[r²SCAN] rhombohedral BiNdRa2O6 (space group R-3m, No. 166): formation energy = -2.41 eV per atom
[r²SCAN] monoclinic RuYCa2O6 (space group P21, No. 4): largest atomic moment = 1.58 μB, magnetisation = 0.00 T, lead of parallel spins over the best other order = -14 meV per magnetic atom
[r²SCAN] ThOF2 (space group Pm): formation energy = -4.29 eV per atom [measured: ThOF2 (phase not stated): formation enthalpy -401 kcal/mol (298 K)]
[GGA-PBE] Mn3FeB4 (space group Pm): largest atomic moment = 1.84 μB, magnetisation = 1.26 T, size of the spin polarisation at Fermi level = 41 %, lead of parallel spins over the best other order = 113 meV per magnetic atom
[r²SCAN] hexagonal Pt5Eu (space group P6/mmm, No. 191): formation energy = -0.67 eV per atom
[GGA-PBE] Eu3Ga2As4 (space group C2/c): volume = 26.0 Å³ per atom
[GGA-PBE] monoclinic Sr2B2O5 (space group P21, No. 4): calculated band gap = 4.25 eV
[r²SCAN] monoclinic PaAcRa2O6 (space group C2/m, No. 12): volume = 19.1 Å³ per atom
[GGA-PBE] rhombohedral ZnNi2La (space group R-3m, No. 166): formation energy = -0.34 eV per atom
[r²SCAN] Co5O9 (space group Immm): density = 5.80 g/cm³, energy above competing phases = 121 meV/atom, cohesive energy = 4.58 eV/atom, states at Fermi level = 0.34 per eV per atom
[HSE] rhombohedral KZn2BO3Cl2 (space group R32, No. 155): formation energy = -1.97 eV per atom
[r2SCAN+rVV10] tetragonal BiKCs2F6 (space group I4/m, No. 87): bulk modulus = 36 GPa